LAK on r2SCAN geometries run on cubic diamond (Fd-3m) with 0.781% substitution of C by Sb (dopant density 1.4×10²¹ cm⁻³), periodic array of neutral dopants, at the undoped r2SCAN lattice, no spin-orbit coupling (remark: not checked against measurements) finished: host-core-aligned shift of the valence band maximum (VBM) with doping = 0.083 eV, Bloch character retained by the valence band edge = 92 %, VBM weight on Sb = 4.9 %, conduction-band shift ΔEc relative to the undoped crystal, aligned at the host cores = -0.119 eV, spectral weight retained by the conduction band edge = 96 %, Sb character of the CBM = 7.7 %
TASK on r2SCAN geometries run on AlP (F-43m) with Be on 3.12% of the Al sites (7.6×10²⁰ cm⁻³), periodic array of neutral dopants, at the undoped r2SCAN lattice, no spin-orbit coupling (remark: not checked against measurements) finished: host-core-aligned shift of the valence band maximum (VBM) with doping = 0.108 eV, Bloch character retained by the valence band edge = 98 %, VBM weight on Be = 0.9 %, conduction-band shift ΔEc relative to the undoped crystal, aligned at the host cores = 0.084 eV, spectral weight retained by the conduction band edge = 100 %, Be character of the CBM = 0.7 %
DFT-r2SCAN run on rutile GeO2 (P42/mnm) with Zr at 2.08% of the Ge positions and a dopant density of 7.5 × 10²⁰ /cm³, periodic array of neutral dopants, at the undoped r2SCAN lattice, no spin-orbit coupling (remark: not checked against measurements) finished: host-core-aligned shift of the valence band maximum (VBM) with doping = -0.004 eV, Bloch character retained by the valence band edge = 99 %, VBM weight on Zr = 0.0 %, conduction-band shift ΔEc relative to the undoped crystal, aligned at the host cores = 0.113 eV, spectral weight retained by the conduction band edge = 96 %, Zr character of the CBM = 0.2 %
DFT-r2SCAN run on bulk AlP (F-43m) in which 3.12% of the phosphorus sites are occupied by sulfur (impurity density 7.6×10²⁰ cm⁻³), periodic array of neutral dopants, at the undoped r2SCAN lattice, no spin-orbit coupling (remark: not checked against measurements) finished: host-core-aligned shift of the valence band maximum (VBM) with doping = -0.058 eV, Bloch character retained by the valence band edge = 98 %, VBM weight on S = 0.8 %, conduction-band shift ΔEc relative to the undoped crystal, aligned at the host cores = -0.042 eV, spectral weight retained by the conduction band edge = 99 %, S character of the CBM = 2.3 %
DFT-r2SCAN run on AlP (F-43m) with 6.25% of the Al atoms replaced by Mg (1.5×10²¹ cm⁻³), periodic array of neutral dopants, at the undoped r2SCAN lattice, no spin-orbit coupling (remark: not checked against measurements) finished: host-core-aligned shift of the valence band maximum (VBM) with doping = 0.120 eV, Bloch character retained by the valence band edge = 90 %, VBM weight on Mg = 1.2 %, conduction-band shift ΔEc relative to the undoped crystal, aligned at the host cores = 0.091 eV, spectral weight retained by the conduction band edge = 99 %, Mg character of the CBM = 1.0 %
LAK on r2SCAN geometries run on α-Ga2O3 (R-3c) with 1.56 % of the Ga atoms substituted by Mo, i.e. 6.5×10²⁰ Mo per cm³, periodic array of neutral dopants, at the undoped r2SCAN lattice, no spin-orbit coupling (remark: not checked against measurements) finished: host-core-aligned shift of the valence band maximum (VBM) with doping = -0.016 eV, Bloch character retained by the valence band edge = 98 %, VBM weight on Mo = 0.1 %, difference in valence band edge energy between spin channels (minority minus majority) = 0.005 eV, conduction-band shift ΔEc relative to the undoped crystal, aligned at the host cores = 0.052 eV, spectral weight retained by the conduction band edge = 98 %
DFT-r2SCAN run on SiGe (F-43m) with 6.25% of the Si atoms replaced by Se (1.5×10²¹ cm⁻³), ordered alloy, periodic array of neutral dopants, at the undoped r2SCAN lattice, site symmetry -43m, no spin-orbit coupling (remark: not checked against measurements; its carriers are neither clearly free nor bound) finished: host-core-aligned shift of the valence band maximum (VBM) with doping = -0.193 eV, Bloch character retained by the valence band edge = 92 %, VBM weight on Se = 4.0 %
TASK on r2SCAN geometries run on Al-doped GaN (P63mc, 6.25% of Ga sites substituted, 2.7×10²¹ cm⁻³), periodic array of neutral dopants, at the undoped r2SCAN lattice, no spin-orbit coupling (remark: not checked against measurements) finished: host-core-aligned shift of the valence band maximum (VBM) with doping = -0.043 eV, Bloch character retained by the valence band edge = 97 %, VBM weight on Al = 0.4 %, conduction-band shift ΔEc relative to the undoped crystal, aligned at the host cores = 0.068 eV, spectral weight retained by the conduction band edge = 99 %, Al character of the CBM = 0.9 %
LAK on r2SCAN geometries run on GaN (P63mc) with In on 2.78% of the Ga sites (1.2×10²¹ cm⁻³), periodic array of neutral dopants, at the undoped r2SCAN lattice, no spin-orbit coupling (remark: not checked against measurements) finished: host-core-aligned shift of the valence band maximum (VBM) with doping = 0.019 eV, Bloch character retained by the valence band edge = 97 %, VBM weight on In = 1.4 %, conduction-band shift ΔEc relative to the undoped crystal, aligned at the host cores = -0.035 eV, spectral weight retained by the conduction band edge = 100 %, In character of the CBM = 2.6 %
LAK on r2SCAN geometries run on GaAs (F-43m) with Ti on 3.12% of the Ga sites (6.9×10²⁰ cm⁻³), periodic array of neutral dopants, at the undoped r2SCAN lattice, site symmetry -42m, no spin-orbit coupling (remark: not checked against measurements; another form is close in energy, and other methods may prefer it) finished: host-core-aligned shift of the valence band maximum (VBM) with doping = -0.097 eV, Bloch character retained by the valence band edge = 92 %, VBM weight on Ti = 4.3 %, difference in valence band edge energy between spin channels (minority minus majority) = 0.015 eV, conduction-band shift ΔEc relative to the undoped crystal, aligned at the host cores = 0.044 eV, spectral weight retained by the conduction band edge = 89 %
HSE06 on r2SCAN geometries run on Si3Ge (P-4m2) with a substitutional Te concentration of 3.8×10²⁰/cm³ (3.12% of Ge lattice sites), ordered alloy, periodic array of neutral dopants, at the undoped r2SCAN lattice, no spin-orbit coupling (remark: not checked against measurements) finished: host-core-aligned shift of the valence band maximum (VBM) with doping = -0.039 eV, Bloch character retained by the valence band edge = 99 %, VBM weight on Te = 1.1 %, conduction-band shift ΔEc relative to the undoped crystal, aligned at the host cores = -0.321 eV, spectral weight retained by the conduction band edge = 68 %, Te character of the CBM = 11 %
DFT-r2SCAN run on Ce-doped ZnO (P63mc, 2.08% of Zn sites substituted, 8.8×10²⁰ cm⁻³), periodic array of neutral dopants, at the undoped r2SCAN lattice, site symmetry m, no spin-orbit coupling (remark: not checked against measurements; another form is close in energy, and other methods may prefer it; the relaxation didn't fully converge) finished: host-core-aligned shift of the valence band maximum (VBM) with doping = -0.008 eV, Bloch character retained by the valence band edge = 92 %, VBM weight on Ce = 0.1 %, difference in valence band edge energy between spin channels (minority minus majority) = 0.000 eV, conduction-band shift ΔEc relative to the undoped crystal, aligned at the host cores = 0.035 eV, spectral weight retained by the conduction band edge = 95 %
LAK on r2SCAN+rVV10 geometries run on substitutionally doped 2H-MoS2 (P63/mmc, O on S, site fraction 6.25%, N_O = 2.3×10²¹ cm⁻³), bulk layered crystal, periodic array of neutral dopants, at the undoped r2SCAN+rVV10 lattice, no spin-orbit coupling (remark: not checked against measurements) finished: host-core-aligned shift of the valence band maximum (VBM) with doping = 0.076 eV, Bloch character retained by the valence band edge = 92 %, VBM weight on O = 5.3 %, conduction-band shift ΔEc relative to the undoped crystal, aligned at the host cores = 0.076 eV, spectral weight retained by the conduction band edge = 95 %, O character of the CBM = 1.4 %
TASK on r2SCAN geometries run on Si3Ge (P-4m2) with a substitutional Tl concentration of 7.5×10²⁰/cm³ (6.25% of Ge lattice sites), ordered alloy, periodic array of neutral dopants, at the undoped r2SCAN lattice, no spin-orbit coupling (remark: not checked against measurements) finished: host-core-aligned shift of the valence band maximum (VBM) with doping = 0.205 eV, Bloch character retained by the valence band edge = 88 %, VBM weight on Tl = 6.8 %, conduction-band shift ΔEc relative to the undoped crystal, aligned at the host cores = 0.033 eV, spectral weight retained by the conduction band edge = 98 %, Tl character of the CBM = 3.6 %
DFT-r2SCAN run on AlP (F-43m) with 6.25% of the Al atoms replaced by Cd (1.5×10²¹ cm⁻³), periodic array of neutral dopants, at the undoped r2SCAN lattice, no spin-orbit coupling (remark: not checked against measurements) finished: host-core-aligned shift of the valence band maximum (VBM) with doping = 0.223 eV, Bloch character retained by the valence band edge = 77 %, VBM weight on Cd = 7.3 %, conduction-band shift ΔEc relative to the undoped crystal, aligned at the host cores = 0.117 eV, spectral weight retained by the conduction band edge = 96 %, Cd character of the CBM = 3.3 %
DFT-r2SCAN run on InAlP2 (P-4m2) with a substitutional Sn concentration of 6.8×10²⁰/cm³ (6.25% of Al lattice sites), ordered alloy, periodic array of neutral dopants, at the undoped r2SCAN lattice, no spin-orbit coupling (remark: not checked against measurements; its carriers are neither clearly free nor bound) finished: host-core-aligned shift of the valence band maximum (VBM) with doping = -0.024 eV, Bloch character retained by the valence band edge = 99 %, VBM weight on Sn = 0.5 %, difference in valence band edge energy between spin channels (minority minus majority) = 0.015 eV, conduction-band shift ΔEc relative to the undoped crystal, aligned at the host cores = -0.031 eV, spectral weight retained by the conduction band edge = 99 %